Computed values

A Ti atom (in Cl3Ti; bonded to 3 Cl, and to 2 O of the surface) of the adsorbed product of the step O-H* + TiCl4 → O-TiCl3* + HCl on hydroxylated anatase TiO$_{2}$(001) at a terminal OH coverage of 4.7 nm⁻² (surface concentration Γ = 0.78 nm⁻²) was studied in r²SCAN ΔSCF on r²SCAN+rVV10 geometries (remark: not checked against measurements; the real surface's full reconstruction is left out; the product may have lower forms; less sure for a transition metal in a compound), where its initial-state contribution to the Ti 2p3/2 core-level shift relative to Ti bonded to 4 Cl in gas-phase TiCl$_{4}$ equals -0.34 eV.
A Ti atom (bonded to 4 Cl, and to O of the surface) of intact adsorbed TiCl4 on amorphous Al$_{2}$O$_{3}$ surface at a coverage of 7.2 F atoms per nm² (surface concentration Γ = 0.90 nm⁻²) was studied in r²SCAN ΔSCF on r²SCAN+rVV10 geometries (remark: not checked against measurements; one small patch, and a learned potential made the glass; the surface is metastable, as it has a lower form; partly dissociated, with a bond stretched by over 18%; a bond of the surface opens; less sure for a transition metal in a compound), where its initial-state contribution to the Ti 2p3/2 core-level shift relative to Ti bonded to 4 Cl in gas-phase TiCl$_{4}$ equals 0.21 eV.
Within r²SCAN ΔSCF on r²SCAN+rVV10 geometries, a surface Ti atom (bonded to 5 N, and to O of the adsorbate; 0.3 Å above the adsorbate-free surface's top heavy atom; one of 3 alike) beside the adsorbed product of the step RuO4 → RuO3* + O* on clean (100) surface of TiN (surface concentration Γ = 0.86 nm⁻²) (remark: its lab check passed, but had no case like this; may be in another magnetic state; the product may have lower forms) is found to have a ΔBE_initial(Ti 2p3/2) vs. substrate peak of 0.23 eV.